DFT results

Hf₂GeO₆ in P2₁/c, monoclinic by PBE → density ρ 8.59 g/cm³, decomposition energy ΔEd (compound minus competing phases) 62 meV/atom, atomization energy per atom 6.70 eV/atom
BiTeBr in P3m1 by vdW-DF-cx → net magnetic moment μ 0.00 μ_B/atom
MnFeS₂ in P4̄2c, tetragonal by r2SCAN → theoretical VBM–CBM gap 0.51 eV
TlBa₂O₃F in P4/nmm, tetragonal by r2SCAN → density ρ 7.04 g/cm³, decomposition energy ΔEd (compound minus competing phases) 17 meV/atom, atomization energy per atom 4.63 eV/atom
NaAlSe₂ in I4/mcm, tetragonal by r2SCAN → density ρ 3.73 g/cm³, decomposition energy ΔEd (compound minus competing phases) 21 meV/atom, atomization energy per atom 3.64 eV/atom
YAuO₂ in P6₃/mmc, hexagonal by PBE → density ρ 7.84 g/cm³, decomposition energy ΔEd (compound minus competing phases) 39 meV/atom, atomization energy per atom 5.62 eV/atom
ScCrP in Pnma, orthorhombic by r2SCAN → density ρ 4.58 g/cm³, decomposition energy ΔEd (compound minus competing phases) 129 meV/atom, atomization energy per atom 4.63 eV/atom, electronic DOS g(EF) 0.72 per eV per atom
Ti₂SiO₆ in I4/mmm, tetragonal by PBE → volume per atom 9.0 Å3/atom